Simulation summary

At the DFT-r2SCAN level, Sr<sub>3</sub>In<sub>2</sub>UO<sub>9</sub> [P2<sub>1</sub>/c] shows a D<sub>calc</sub> of 6.71 g cm⁻³, an energy above the lowest-energy combination of other phases of 18 meV atom⁻¹ and a cohesive energy of 5.59 eV per atom.

At the DFT-r2SCAN level, LaSbO [P2<sub>1</sub>/m] shows a D<sub>calc</sub> of 6.42 g cm⁻³, an energy above the lowest-energy combination of other phases of 6 meV atom⁻¹, a cohesive energy of 5.58 eV per atom and a DOS at the Fermi level of 0.02 per eV per atom.

According to DFT-r2SCAN, CaFeO<sub>2</sub> [P-42<sub>1</sub>m] has a D<sub>calc</sub> of 4.26 g cm⁻³, an energy above the lowest-energy combination of other phases of 75 meV atom⁻¹ and a cohesive energy of 5.39 eV per atom.

According to DFT-r2SCAN, Hf<sub>3</sub>Cu<sub>4</sub>Si<sub>2</sub> [P-62m] has a D<sub>calc</sub> of 10.44 g cm⁻³, an energy above the lowest-energy combination of other phases of -27 meV atom⁻¹, a cohesive energy of 5.42 eV per atom and a DOS at the Fermi level of 0.33 per eV per atom.

According to r2SCAN+D4, AlS [R3m] has a D<sub>calc</sub> of 2.24 g cm⁻³ and an energy above the lowest-energy combination of other phases of 40 meV atom⁻¹.

According to DFT-r2SCAN, LuScN2 [R-3m] has a D<sub>calc</sub> of 8.31 g cm⁻³, an energy above the lowest-energy combination of other phases of 25 meV atom⁻¹ and a cohesive energy of 6.56 eV per atom.

According to DFT-r2SCAN, BaRh<sub>3</sub>Sb<sub>2</sub> [C2/m] has a D<sub>calc</sub> of 8.99 g cm⁻³, an energy above the lowest-energy combination of other phases of 70 meV atom⁻¹, a cohesive energy of 4.52 eV per atom and a DOS at the Fermi level of 0.54 per eV per atom.

According to DFT-r2SCAN, Ca5Bi3O [P63/mcm] has a D<sub>calc</sub> of 5.77 g cm⁻³, an energy above the lowest-energy combination of other phases of 108 meV atom⁻¹, a cohesive energy of 3.68 eV per atom and a DOS at the Fermi level of 0.58 per eV per atom.

At the BEEF-vdW level, Ag4Zn3Al2 [P-1] shows a D<sub>calc</sub> of 7.51 g cm⁻³, an energy above the lowest-energy combination of other phases of 12 meV atom⁻¹ and a DOS at the Fermi level of 0.25 per eV per atom.

According to r2SCAN+rVV10, SrTeO<sub>4</sub> [P2<sub>1</sub>/c] has a D<sub>calc</sub> of 5.14 g cm⁻³ and a cohesive energy of 4.66 eV per atom.

At the DFT-r2SCAN level, Ir<sub>4</sub>Al<sub>13</sub> [C2/m] shows a D<sub>calc</sub> of 7.00 g cm⁻³, an energy above the lowest-energy combination of other phases of 33 meV atom⁻¹, a cohesive energy of 5.09 eV per atom and a DOS at the Fermi level of 0.24 per eV per atom.

According to DFT-r2SCAN, Sr<sub>2</sub>Bi<sub>2</sub>S<sub>5</sub> [P-3m1] has a D<sub>calc</sub> of 5.07 g cm⁻³, an energy above the lowest-energy combination of other phases of 53 meV atom⁻¹ and a cohesive energy of 3.84 eV per atom.

At the DFT-r2SCAN level, Ruddlesden-Popper Sr<sub>2</sub>TiO<sub>4</sub> [I4/mmm] shows a D<sub>calc</sub> of 5.01 g cm⁻³, an energy above the lowest-energy combination of other phases of -11 meV atom⁻¹ and a cohesive energy of 6.15 eV per atom. As measured, it has a density of 4.7 g/cm³.

At the r2SCAN+rVV10 level, C<sub>6</sub>O<sub>2</sub>F<sub>4</sub> [P2<sub>1</sub>/c] shows a D<sub>calc</sub> of 2.17 g cm⁻³, an energy above the lowest-energy combination of other phases of 407 meV atom⁻¹ and a cohesive energy of 5.41 eV per atom.

At the DFT-r2SCAN level, Ni4Zn3Si [Im-3m] shows a D<sub>calc</sub> of 8.39 g cm⁻³, an energy above the lowest-energy combination of other phases of 38 meV atom⁻¹, a cohesive energy of 3.77 eV per atom and a DOS at the Fermi level of 0.54 per eV per atom.

At the r2SCAN+rVV10 level, Sc5Sb4Se [Immm] shows a D<sub>calc</sub> of 5.43 g cm⁻³, an energy above the lowest-energy combination of other phases of 9 meV atom⁻¹, a cohesive energy of 4.77 eV per atom and a DOS at the Fermi level of 0.26 per eV per atom.

According to DFT-PBEsol, Sc2In4O9 [P-3c1] has a D<sub>calc</sub> of 6.21 g cm⁻³ and an energy above the lowest-energy combination of other phases of 48 meV atom⁻¹.

At the r2SCAN+rVV10 level, SnSb<sub>2</sub>Te<sub>4</sub> [R-3m] shows a D<sub>calc</sub> of 6.32 g cm⁻³, an energy above the lowest-energy combination of other phases of 0 meV atom⁻¹ and a cohesive energy of 2.87 eV per atom. In experiments on it, the density is 6.493 g/cm³ (trigonal, calculated from lattice parameters).

At the r2SCAN+rVV10 level, BiCoC<sub>3</sub>O<sub>3</sub> [I4<sub>1</sub>/amd] shows a D<sub>calc</sub> of 4.41 g cm⁻³, an energy above the lowest-energy combination of other phases of 311 meV atom⁻¹ and a cohesive energy of 5.50 eV per atom.

At the DFT-r2SCAN level, Sc4SiS3 [I4/mmm] shows a D<sub>calc</sub> of 3.43 g cm⁻³, an energy above the lowest-energy combination of other phases of -4 meV atom⁻¹, a cohesive energy of 5.52 eV per atom and a DOS at the Fermi level of 0.37 per eV per atom.

At the DFT-r2SCAN level, Mg<sub>6</sub>Se<sub>5</sub>S [C2/m] shows a D<sub>calc</sub> of 3.98 g cm⁻³, an energy above the lowest-energy combination of other phases of 18 meV atom⁻¹ and a cohesive energy of 3.65 eV per atom.

According to DFT-r2SCAN, ZrGa [Fm-3m] has a D<sub>calc</sub> of 6.46 g cm⁻³, a cohesive energy of 4.64 eV per atom and a DOS at the Fermi level of 0.666 per eV per atom.

According to DFT-r2SCAN, Ta<sub>5</sub>Al<sub>3</sub>C [P6<sub>3</sub>/mcm] has a D<sub>calc</sub> of 11.98 g cm⁻³, an energy above the lowest-energy combination of other phases of 43 meV atom⁻¹, a cohesive energy of 6.84 eV per atom and a DOS at the Fermi level of 0.30 per eV per atom.

According to DFT-r2SCAN, ScTi9N9 [P-1] has a D<sub>calc</sub> of 5.19 g cm⁻³, an energy above the lowest-energy combination of other phases of 18 meV atom⁻¹, a cohesive energy of 6.60 eV per atom and a DOS at the Fermi level of 0.40 per eV per atom.